First-principles data

- Ti₂NbHfSi₄ [Pmmm]: revPBE (remark: doubtful: the average over energy may be far from the value at the Fermi level itself, and can even change the other way) density of states within about 0.2 eV of the Fermi level 0.581 states/eV per atom
- Li₂NiW₂O₈ [P1̄]: PBE+U magnetic moment 0.00 μB/atom
- CsCl-type CsBr: DFT (r2SCAN) volume 40.5 Å³/atom
- ordered Mg₀.₅Zn₀.₅Se [R3m], at p = 6 GPa: DFT (PBEsol) volume 22.2 Å³/atom